Q: What does RPBE on rescaled r²SCAN geometries give for an isolated [110] wire in vacuum, 0.62 nm in diameter, of Al2Cu (I4/mcm) (18 atoms per repeat, as Al12Cu6) (remark: not checked against measurements; run without spin, though it may be magnetic)?
A: The excess energy over the bulk crystal (0 K) is 0.764 eV/atom and the excess energy per nominal surface area (0 K) is 1.28 J/m².

Q: What does RPBE//rev-vdW-DF2 give for the reaction Rh(MeCp)(chd)* + O* → Rh(cyclo[C(CH2)CHCHCHCH])(chd)* + OH* on Rh(111) (chd: 1,3-cyclohexadiene)?
A: The activation barrier from the separately adsorbed reactants is 1.27 eV.

Task: estimate the DFT-r2SCAN result for one excess Zn atom in amorphous Si-rich silicon nitride (SiN) hydrogenated to 13 at.% H (charge +1, mean over cells' lowest sites) (remark: this method missed its lab check; the glass is a bond-switching model).
Answer: distance from Zn to its nearest atom 2.13 Å

Task: estimate the harmonic transition-state theory on rev-vdW-DF2 result for CH3* dissociation to CH2* + H* at the (111) surface of nickel (remark: this method missed its lab check on barriers).
Answer: log10 of the forward rate constant in s⁻¹ (200 °C) 7.6, log10 of the forward rate constant in s⁻¹ (300 °C) 8.6, log10 of the forward rate constant in s⁻¹ (400 °C) 9.3 and log10 of the backward rate constant in s⁻¹ (300 °C, per site at unit coverages) 8.0